Simulation summary

- Ti₂VB₃H₃ (P-3m1): DFT (PBE) formation energy from the elements -0.67 eV per atom
- Li2BaCl4 (I-42m), compare: mixture: DFT (PBEsol) volume V from the PBE functional revised for solids (PBEsol) 24.19 Å3/atom, formation energy calculated with the PBEsol functional -2.068 eV per atom